{"compound": "(100)-oriented tetragonal InLiO2 surface", "system": "6.5 Å film", "method": "PBE", "remark": "doubtful: it includes the strain energy of another functional's geometry", "surface energy [J/m2]": 0.62}
{"compound": "(101)-oriented CuO surface", "space_group": "P42/mmc", "system": "5.1 Å film", "method": "PET-OMat-S (machine-learned potential)", "surface energy [J/m2]": 0.55}
{"compound": "(11-20)-oriented Cd2SeTe surface", "space_group": "P3m1", "system": "4.5 Å film", "method": "PET-OMat-S (machine-learned potential)", "surface energy [J/m2]": 0.15}
{"compound": "(110)-oriented Al2NiRu surface", "space_group": "P4/mmm", "system": "6.3 Å film", "method": "PET-OMat-S (machine-learned potential)", "surface energy [J/m2]": 1.88}
{"compound": "(010)-oriented Al4P3As surface", "space_group": "Cm", "system": "3.9 Å film", "method": "PBE+D3(BJ)", "remark": "doubtful: it includes the strain energy of another functional's geometry", "surface energy [J/m2]": 0.91}
{"compound": "(10-10)-oriented Ga3PAs2 surface", "space_group": "P63mc", "system": "3.4 Å film", "method": "PBEsol", "surface energy [J/m2]": 0.53}
{"compound": "wurtzite ZnO", "space_group": "P63mc", "system": "(10-10) surface, 8.5 Å film", "method": "PBE+D4", "remark": "doubtful: it includes the strain energy of another functional's geometry", "surface energy [J/m2]": 1.10}
{"compound": "GaAlInP3", "space_group": "P3m1", "system": "(11-20) surface, 9.9 Å film", "method": "SevenNet-l3i5 (machine-learned potential)", "surface energy [J/m2]": 0.65}
{"compound": "(001)-oriented anatase-type ZrO2 surface", "system": "13.5 Å film", "method": "SCAN", "remark": "doubtful: it includes the strain energy of another functional's geometry", "surface energy [J/m2]": 1.33, "experimental value": "ZrO2 (monoclinic, P21/c): mean surface energy = 1.9 J/m² (surface enthalpy, derived from calorimetric data)"}
{"compound": "(010)-oriented W3Ge2Si4 surface", "space_group": "Fmm2", "system": "20.6 Å film", "method": "PBE", "remark": "doubtful: it includes the strain energy of another functional's geometry", "surface energy [J/m2]": 1.87}
{"compound": "(100)-oriented TaTiGe2Si2 surface", "space_group": "C2", "system": "10.6 Å film", "method": "PET-MAD-S 1.6 (machine-learned potential)", "surface energy [J/m2]": 1.80}
{"compound": "(100)-oriented MgGeO3 surface", "space_group": "C2/m", "system": "6.2 Å film", "method": "PBE", "remark": "doubtful: it includes the strain energy of another functional's geometry", "surface energy [J/m2]": 0.19}
{"compound": "(001)-oriented rock-salt InP surface", "space_group": "Fm-3m", "system": "16.4 Å film", "method": "MACE-MPA-0 (machine-learned potential)", "surface energy [J/m2]": 0.24, "experimental value": "InP (F-43m): surface energy = 0.86 J/m² (single crystal, (110) face, indentation bend fracture)"}
{"compound": "(100)-oriented Pb4Pt surface", "space_group": "P4/nbm", "system": "13.4 Å film", "method": "r²SCAN", "remark": "doubtful: it includes the strain energy of another functional's geometry", "surface energy [J/m2]": 0.55}
{"compound": "(110)-oriented zinc-blende TiC surface", "system": "5.0 Å film", "method": "PET-OMAD-S (machine-learned potential)", "surface energy [J/m2]": 1.97, "experimental value": "TiC (Fm-3m): mean surface energy = 1.19 J/m² (face)"}
{"compound": "zinc-blende CdTe", "space_group": "F-43m", "system": "(110) surface, 11.3 Å film", "method": "revPBE+D3", "remark": "doubtful: it includes the strain energy of another functional's geometry", "surface energy [J/m2]": 0.42}
{"compound": "(001)-oriented ZrS surface", "space_group": "P4/nmm", "system": "21.4 Å film", "method": "PW91", "remark": "doubtful: it includes the strain energy of another functional's geometry", "surface energy [J/m2]": 0.22}
{"compound": "(001)-oriented CrSi surface", "space_group": "P213", "system": "9.1 Å film", "method": "SevenNet-0 (machine-learned potential)", "surface energy [J/m2]": 1.80}
{"compound": "beta-Si3N4", "space_group": "P63/m", "system": "(0001) surface, 7.2 Å film", "method": "PET-OMat-S (machine-learned potential)", "surface energy [J/m2]": 2.72, "experimental value": "Si3N4 (phase not stated): mean surface energy = 1.8 J/m² (powder, clean, not oxidised)"}
{"compound": "InGaNAs", "space_group": "P3m1", "system": "(11-20) surface, 3.7 Å film", "method": "PET-MAD-S 1.6 (machine-learned potential)", "surface energy [J/m2]": -0.08}
{"compound": "(100)-oriented MnNbBaAs2 surface", "space_group": "I-4m2", "system": "8.0 Å film", "method": "PBE", "remark": "doubtful: it includes the strain energy of another functional's geometry", "surface energy [J/m2]": 1.11}
{"compound": "(001)-oriented NbPSe surface", "space_group": "Immm", "system": "12.4 Å film", "method": "LDA", "remark": "doubtful: it includes the strain energy of another functional's geometry", "surface energy [J/m2]": 1.29}
{"compound": "(001)-oriented Ta3Ge4Si2 surface", "space_group": "C222", "system": "13.3 Å film", "method": "SevenNet-l3i5 (machine-learned potential)", "surface energy [J/m2]": 1.34}
{"compound": "(11-20)-oriented MoSiC2 surface", "space_group": "P63mc", "system": "7.7 Å film", "method": "PET-MAD-S 1.6 (machine-learned potential)", "surface energy [J/m2]": 1.99}